First-principles data

compound	symmetry	functional	remark	density of states N(E) averaged over approximately E$_{F}$ ± 0.4 eV [states/eV per atom]
NiCu$_{8}$Sb$_{3}$	I-4m2	r2SCAN meta-GGA	doubtful	0.338